DFT results

Within r2SCAN, BiGa2Al3As6 [P3m1] (on the lattice of InGa2Al3As6) is found to have a lowest optical phonon at the zone centre (negative if imaginary) of -35.40 cm⁻¹.

Within Stillinger-Weber (force field), Zn5S3Te2 [C2] is found to have a lowest optical phonon at the zone centre (negative if imaginary) of 105.0 cm⁻¹.

Within vdW-DF3-opt1, tetragonal HfTe [I4_1md] is found to have a lowest optical phonon at the zone centre (negative if imaginary) of 91.61 cm⁻¹.

tetragonal hafnium diantimonide (HfSb2) [P4/nmm] (shear strain of +6.75% between the [110] and [001] directions) was studied in HSE06, where its lowest optical phonon at the zone centre (negative if imaginary) equals 61.14 cm⁻¹.